crystal & system & method & remark & isotropic ¹¹B hyperfine coupling a [MHz] & axial ¹¹B hyperfine coupling b (A∥ = a + 2b) [MHz] \\
\hline
hexagonal boron nitride & H interstitial paired with a vacant N site, at the measured lattice, charge +1, spin 1/2, about Cs symmetry, nucleus: B with 1 H at 1.22 Å and 2 N at 1.42 Å, 2.77 Å from the atom with the most spin & r2SCAN on HSE06 geometries & this charge is never the stable one; in a test radical the isotropic part was over 25% off the all-electron value & 88.3 & 9.58 \\